Simulation summary

HfTi3O8 [I-42m] | DFT (PBE) (remark: doubtful: it includes the strain energy of another functional's geometry) | ΔH_mix relative to HfO2 (P42/nmc) and TiO2 (P42/nmc) -13.74 meV atom⁻¹
Hf3TiO8 [I-42m] | PBE+U (remark: doubtful: the cell and its end members may not have kept one structure) | ΔH_mix relative to HfO2 (P42/nmc) and TiO2 (P42/nmc) -28.74 meV atom⁻¹
ordered Hf0.5Ti0.5O2 [I4_1/a, tetragonal] | MS2 (remark: doubtful: it includes the strain energy of another functional's geometry) | ΔH_mix relative to HfO2 (P42/nmc) and TiO2 (P42/nmc) -48.42 meV atom⁻¹